{"formula": "amorphous Al2O3 with 7.2 OH per 100 Å² of surface", "case": "reaction [CH3S]* + Mo(CO)6 → [CH3S]Mo(CO)5* + CO at a full inhibitor layer of methanethiol (bound by MeSH + OH* → CH3S* + H2O; 4.5 per nm²), 1.11 nm² surface unit cell", "xc": "r2SCAN+rVV10", "remark": "one patch of a glass that a learned potential made; the slab has a lower form", "Mo–S distance between the reacting atoms in the transition state [Å]": 3.29, "Mo–C distance between the reacting atoms in the transition state [Å]": 2.99}
{"formula": "amorphous HfO2 with 6.7 OH per 100 Å² of surface", "case": "reaction [C4H9S]* + MoCl5 → Cl* + [C4H9S]MoCl4 at a full inhibitor layer of butanethiol (bound by BuSH + OH* → C4H9S* + H2O; 3.3 per nm²), 1.19 nm² surface unit cell", "xc": "r2SCAN+rVV10", "remark": "an unconfirmed saddle; one patch of a glass that a learned potential made", "Mo–S distance between the reacting atoms in the transition state [Å]": 2.39, "Cl–Hf distance between the reacting atoms in the transition state [Å]": 3.20, "Mo–Cl distance between the reacting atoms in the transition state [Å]": 2.46, "S–Hf distance between the reacting atoms in the transition state [Å]": 2.86}
{"formula": "clean W(110)", "case": "reaction [S]* + MoCp2H2 → H* + [S]MoH(C5H5)2* (MoCp2H2 = bis(cyclopentadienyl)dihydridomolybdenum) at a full inhibitor layer of butanethiol (bound by BuSH → C4H9* + S* + ½ H2; 2.7 per nm²), 1.48 nm² surface unit cell", "xc": "r2SCAN+rVV10", "remark": "a spectator ligand has slipped on or left its metal", "Mo–S distance between the reacting atoms in the transition state [Å]": 2.48, "Mo–H distance between the reacting atoms in the transition state [Å]": 1.93, "H–W distance between the reacting atoms in the transition state [Å]": 2.19, "S–W distance between the reacting atoms in the transition state [Å]": 2.49}
{"formula": "clean Mo(110)", "case": "reaction [CH3S]* + MoO2Cl2 → Cl* + [CH3S]MoO2Cl at a full inhibitor layer of methanethiol (bound by MeSH → CH3S* + ½ H2; 7.8 per nm²), 1.54 nm² surface unit cell", "xc": "r2SCAN+rVV10", "remark": "an unconfirmed saddle", "Mo–S distance between the reacting atoms in the transition state [Å]": 2.36, "d_short(Mo-Cl) of the reacting pairs at the TS [Å]": 2.69, "larger reactive Mo-Cl separation at the transition state [Å]": 2.95}